Calculated properties

r2SCAN+rVV10 run on ZrCuNi3Ga (R3m) (remark: doubtful: the cell and its end members may not have kept one structure) finished: energy relative to the composition-weighted average of ZrNi4Ga and ZrCu4Ga in their F-43m forms = -7.791 meV per atom
WC run on ZrCu2Ni2Ga (Imm2) (remark: doubtful: it includes the strain energy of another functional's geometry) finished: energy relative to the composition-weighted average of ZrNi4Ga and ZrCu4Ga in their F-43m forms = -19.78 meV per atom